Calculated properties

| formula | case | method | remark | result |
|---|---|---|---|---|
| Σ = 3 [1-10] symmetric tilt boundary on (111) in face-centered cubic Ag | normal tension at 0 K, lateral dimensions held fixed, 12-site periodic bicrystal, 2.9 Å narrowest, boundaries 14 Å apart, 450 eV basis cutoff, strain taken against the clean bicrystal's length | r²SCAN | not fully relaxed | r_void (largest void, to the closest nucleus) at 24% applied strain 2.9 Å; largest lateral relative displacement of neighbouring atom pairs at 24% strain 0.2 Å |
| substitutional Hg at the Σ9 (221)[1-10] symmetric tilt grain boundary of fcc Al | mercury at an areal density of one atom per 0.48 nm² of interface, tensile loading normal to the interface at 0 K, transverse lattice held constant, 80-site bicrystal with a minimum width of 5.6 Å and interfaces 14 Å apart, strain based on the impurity-free bicrystal's length | r²SCAN | not fully relaxed | r_void (largest void, to the closest nucleus) at 27% applied strain 3.8 Å; largest lateral relative displacement of neighbouring atom pairs at 27% strain 4.5 Å |